First-principles data

With r²SCAN+rVV10, we obtain for Cu<sub>3</sub>Al(100)/V<sub>3</sub>Sb(110) a work of interfacial separation of 4.23 J/m2, a minimum interfacial distance of 2.50 Å and a contact potential difference Φ(Cu<sub>3</sub>Al) − Φ(V<sub>3</sub>Sb) of 1.10 eV.
With r²SCAN+rVV10 with HSE06 band edges, we obtain for VIr<sub>3</sub>(110)/AlN(11-20) (remark: this method failed a lab check: a barrier's change between two metals on one substrate) an n-type barrier height of 3.25 eV and a p-type barrier height of 2.40 eV.
With r²SCAN+rVV10 with HSE06 band edges, we obtain for a vertical HfSe<sub>3</sub>/InSe heterostructure of monolayers (remark: this method failed a lab check: barrier for holes) a valence band step from HfSe<sub>3</sub> to InSe of -0.783 eV.
Calculations on ThNi<sub>2</sub>(10-11)/TaSb<sub>2</sub>(10-1) with r²SCAN+rVV10 yield a work of interfacial separation of 2.18 J/m2, a minimum interfacial distance of 2.44 Å and a contact potential difference Φ(ThNi<sub>2</sub>) − Φ(TaSb<sub>2</sub>) of -1.69 eV.
Calculations on MoO<sub>3</sub>(100)/Si(110) with r²SCAN+rVV10 yield a work of interfacial separation of 1.81 J/m2, a minimum interfacial distance of 1.64 Å and an interfacial dipole of 1.54 eV.
With r²SCAN+rVV10 with HSE06 band edges, we obtain for a RbHoO<sub>2</sub>(10-11)/CaO(100) stack (remark: 4f levels left out) a valence band step from CaO to RbHoO<sub>2</sub> of -0.894 eV and a conduction band step from CaO to RbHoO<sub>2</sub> of -1.14 eV.
With r²SCAN+rVV10, we obtain for ScNi<sub>2</sub>(110)/cubic ZnS(110) (remark: this method failed a lab check: work of separation) a work of interfacial separation of 1.89 J/m2.
With r²SCAN+rVV10, we obtain for Au(111)/ScNbO<sub>4</sub>(010) a minimum interfacial distance of 2.51 Å and an interfacial dipole of 0.571 eV.
Calculations on P3121 Te(10-10) on I4/mmm Dy2O2Te(103) with r²SCAN+rVV10 yield a work of interfacial separation of 0.493 J/m2, a minimum interfacial distance of 2.69 Å and an interfacial dipole of 0.384 eV.
With r²SCAN+rVV10 with HSE06 band edges, we obtain for a vertical MoSTe/MoTe<sub>2</sub> heterostructure of monolayers (remark: this method failed a lab check: barrier for holes) a valence band step from MoSTe to MoTe<sub>2</sub> of -0.291 eV.
Calculations on the ZrSiSe–1L SnO interface with r²SCAN+rVV10 yield a work per unit area to rigidly separate the interface of 0.420 J/m2, an interface distance d of 3.10 Å, a WF of the contact of 4.91 eV and a ΔE<sub>vac</sub> on adding the sheet of -0.464 eV.
Calculations on Nb<sub>2</sub>Se<sub>3</sub>(10-1)/NaF(100) with r²SCAN+rVV10 yield a minimum interfacial distance of 2.23 Å and an interfacial dipole of 1.11 eV.
Calculations on CaCl<sub>2</sub>(010)/BaO(100) with r²SCAN+rVV10 yield a work of interfacial separation of 0.184 J/m2, a minimum interfacial distance of 3.39 Å and an interfacial dipole of 0.262 eV.
Calculations on orthorhombic Th<sub>2</sub>Co<sub>2</sub>Tl [Cmmm] with r²SCAN yield a ρ<sub>calc</sub> of 12.07 g/cc, an E<sub>compound</sub> − E<sub>competing</sub> phases of -12 meV per atom, a cohesive energy per atom of 4.89 eV per atom and an electronic density of states at the Fermi level N(E<sub>F</sub>) of 0.68 per eV per atom.
With r²SCAN with hybrid band edges, we obtain for amorphous Nb0.9Si0.1O2.45 on GaN (remark: a learned potential made the glass) a valence band offset (VBO, barrier for holes) of 1.16 eV.
Calculations on TlCl(100)/Ta<sub>3</sub>N<sub>5</sub>(110) with r²SCAN+rVV10 yield a work of interfacial separation of 0.504 J/m2, a minimum interfacial distance of 2.47 Å and an interfacial dipole of -0.997 eV.